Simulation summary

When zinc at the cobalt position in cobalt disilicide (CoSi2) (Fm-3m) is calculated with r2SCAN (remark: not checked against measurements), the formation energy above that of the most favorable Zn site, at the Co-rich extreme where the formation energy of a native defect falls to zero is 0.35 eV, the formation energy above that of the most favorable Zn site, at the Si-rich extreme where the formation energy of a native defect falls to zero is 0.00 eV and the ΔEf relative to the most stable Zn site (midpoint chemical potentials) is 0.00 eV.
When zinc at the aluminum position in scandium trialuminide (Al3Sc) (Pm-3m) is calculated with r2SCAN (remark: not checked against measurements), the formation energy above that of the most favorable Zn site, at the Al-rich extreme where the formation energy of a native defect falls to zero is 0.00 eV, the formation energy above that of the most favorable Zn site, at the Sc-rich extreme where the formation energy of a native defect falls to zero is 0.00 eV and the ΔEf relative to the most stable Zn site (midpoint chemical potentials) is 0.00 eV.
We ran PBEsol on zinc at the silicon position in nickel monosilicide (NiSi) (Pnma) (remark: not checked against measurements) and found that its formation energy above that of the most favorable Zn site, at the Ni-rich extreme where the formation energy of a native defect falls to zero is 0.00 eV, its formation energy above that of the most favorable Zn site, at the Si-rich extreme where the formation energy of a native defect falls to zero is 1.14 eV and its ΔEf relative to the most stable Zn site (midpoint chemical potentials) is 0.00 eV.
When zinc at the silicon position in cobalt monosilicide (CoSi) (P2_13) is calculated with r2SCAN (remark: not checked against measurements), the formation energy above that of the most favorable Zn site, at the Co-rich extreme where the formation energy of a native defect falls to zero is 0.00 eV, the formation energy above that of the most favorable Zn site, at the Si-rich extreme where the formation energy of a native defect falls to zero is 0.58 eV and the ΔEf relative to the most stable Zn site (midpoint chemical potentials) is 0.00 eV.